optB88-vdW predicts that an orthorhombic ordered NbAs₀.₅P₀.₅(010) slab (Imm2, No. 44) (6.8 Å film) has a density of states within about 0.2 eV of the Fermi energy of 0.574 states/eV per atom.